Computed values

r2SCAN+rVV10 run on Cu₂MgSiSe₃S (space group Pmn2₁) finished: volume = 20.8 Å³/atom